Calculated properties

crystal & case & method & remark & result \\
\hline
the gas-phase ion-pair formation e⁻ + W(vinyl)F5 → W(vinyl)F4⁺ + F⁻ + e⁻ & - & PBE0-D3(BJ)//ωB97X-D3(BJ) & not checked against measurements & thermodynamic energy threshold E$_{thr}$ at 0 K 9.08 eV \\
thermal ALD of Mo on Mo(110) from Mo(CH2CHCH2)4, then HCOOH & doses: 10 Pa for 2 s then 100 Pa for 10 s, with 5 s purges & a mean-field microkinetic model on RPBE//rev-vdW-DF2 (worse than guessing on published processes) & this model missed its lab check; the precursor already loosens a ligand as it lands; the model has no sink for the precursor's carbon, so any that stays limits growth; no sign that the precursor is stable; saturation is unsure, as dense layers rebuild the surface & highest temperature of the ALD window, scanned from 50 to 400 °C 400 °C \\